First-principles data

Li₇Nb₇WO₂₄ (R3) / r²SCANh / calculated band gap: 5.14 eV
Ti6CN5 (C2/m), (10-1) surface / r²SCAN / work function: 2.94 eV
Al₆C₅(11-23) surface (R-3c) / r²SCAN / work function: 3.83 eV
Na4B5C5 (Cm) / isotropic Eliashberg theory in r²SCAN / superconducting temperature by isotropic Eliashberg theory: 49.7 K
Cu₃ScGa₂O₆ (P6₃/mcm) / r²SCAN+U / bulk modulus: 161 GPa
CdIn₂GeN₄ (Pmn2₁), temperature: 300, mass of: Ge, mass: 115.0 / Boltzmann equation in r²SCAN, with Ge's mass set to 115 / share of the lattice thermal conductivity that is tunnelling between modes at 300 K by the Boltzmann equation in r2SCAN, with one element's mass changed: 0.39 % / share of the heat-carrying phonons' scattering that is by four-phonon collisions at 300 K by the Boltzmann equation in r2SCAN, with one element's mass changed: 4.3 % / free path beyond which half of the heat is carried at 300 K by the Boltzmann equation in r2SCAN, with one element's mass changed: 239.4 nm / lattice thermal conductivity along a at 300 K by the Boltzmann equation in r2SCAN, with one element's mass changed: 32.64 W/(m K) / lattice thermal conductivity along b at 300 K by the Boltzmann equation in r2SCAN, with one element's mass changed: 30.00 W/(m K) / lattice thermal conductivity along c at 300 K by the Boltzmann equation in r2SCAN, with one element's mass changed: 34.16 W/(m K)
BaZn₃Ga (I4mm) / r²SCAN / formation energy: -0.29 eV per atom
Fe₂Co₃ (I4/mmm) / r²SCAN / formation energy: -0.18 eV per atom
Mg2AsI6Br (P-1), (001) surface / r²SCAN / surface energy: 0.02 J/m²
ZnSiS₃(101) surface (P4₂/mnm) / r²SCAN / ionization potential: 6.60 eV
TlAlGeSiO6 (I41/a), temperature: 300 / r²SCAN / lattice thermal conductivity in its best direction at 300 K by the Boltzmann equation in r2SCAN: 1.04 W/(m K) / mean lattice thermal conductivity with one isotope of each element at 300 K by the Boltzmann equation in r2SCAN: 0.99 W/(m K) / share of the heat-carrying phonons' scattering that is by four-phonon collisions at 300 K by the Boltzmann equation in r2SCAN: 23.8 % / free path beyond which half of the heat is carried at 300 K by the Boltzmann equation in r2SCAN: 1.0 nm / lattice thermal conductivity along a at 300 K by the Boltzmann equation in r2SCAN: 0.96 W/(m K) / lattice thermal conductivity along b at 300 K by the Boltzmann equation in r2SCAN: 0.96 W/(m K)
CuTa₂O₆ (P2₁/c) / r²SCAN / formation energy: -2.56 eV per atom
Sc₂Ti₃Ni₄CuSn₄Sb (Imm2), temperature: 300 / r²SCAN / lattice thermal conductivity in its best direction at 300 K by the Boltzmann equation in r2SCAN: 10.15 W/(m K) / mean lattice thermal conductivity with one isotope of each element at 300 K by the Boltzmann equation in r2SCAN: 9.32 W/(m K) / share of the heat-carrying phonons' scattering that is by four-phonon collisions at 300 K by the Boltzmann equation in r2SCAN: 2.6 % / free path beyond which half of the heat is carried at 300 K by the Boltzmann equation in r2SCAN: 70.8 nm / lattice thermal conductivity along a at 300 K by the Boltzmann equation in r2SCAN: 10.15 W/(m K) / lattice thermal conductivity along b at 300 K by the Boltzmann equation in r2SCAN: 7.63 W/(m K)
Sb₂B₃N₃(10-13) surface (P321) / r²SCAN+rVV10 / surface energy: 1.20 J/m²
Cu₃Ag₃Sn₄Si₆P₁₂ (R3m) / r²SCAN / bulk modulus: 77 GPa
YNiH₃ (Cmcm) / r²SCAN / density: 5.38 g/cm³ / energy above competing phases: 5 meV/atom / cohesive energy: 3.72 eV/atom / states at Fermi level: 0.18 per eV per atom
Cs2Rb3KTa2O8 (R3) / r²SCAN / density: 4.58 g/cm³ / energy above competing phases: 32 meV/atom / cohesive energy: 5.09 eV/atom
Ba₂LaAs₂Cl(01-12) surface (P-3m1) / r²SCAN / surface energy: 0.41 J/m²
LiY₃Se₄ (I4/mmm) / LAK / volume: 24.3 Å³ per atom
CdNi2O4 (R-3m) / r²SCAN / density: 6.41 g/cm³ / energy above competing phases: 20 meV/atom / cohesive energy: 4.22 eV/atom / states at Fermi level: 0.34 per eV per atom
Li₂InGeO₃N (Pmn2₁) / r²SCAN / mean electron effective mass: 0.32 electron masses
Pb₂Bi₂O₇ (Cc) / r²SCAN / formation energy: -1.07 eV per atom
HgZnGeS₄ (I-4) / r²SCAN / bulk modulus: 43 GPa
MgGaSiAs₃ (Cc) / r²SCAN+rVV10 / energy above competing phases: 37 meV/atom / cohesive energy: 3.52 eV/atom
Zr2TiO6 (Pbcn) / r²SCAN / formation energy: -3.59 eV per atom
Pd₂Pb₅Te₂ (R-3m) / r²SCAN+rVV10 / net magnetic moment: 0.00 μB per atom
SiS₂F₁₂ (R-3) / r²SCAN+rVV10 / shear modulus: 8 GPa / Young's modulus: 21 GPa
MgCdZnAs₂ (P3m1) / r²SCAN+rVV10 / formation energy: -0.37 eV per atom
Ag₃TaTe₄ (P-43m) / r²SCAN / calculated band gap: 1.47 eV
Si₃C₂S₂(001) surface (P-4m2) / r²SCAN+rVV10 / surface energy: 0.17 J/m²
Mo₃Re₂Tc₃ (R32) / r²SCAN / logarithmic mean energy of the phonons that couple: 14.6 meV / London penetration depth without defects in r2SCAN: 71 nm / coherence length without defects in r2SCAN: 12 nm / spread of the superconducting gap over the Fermi surface in r2SCAN: 23 % / product of λ and the phonons' mean square energy in r2SCAN: 351 meV²
KTiO2 (I-42d) / r²SCAN+U / volume: 15.8 Å³ per atom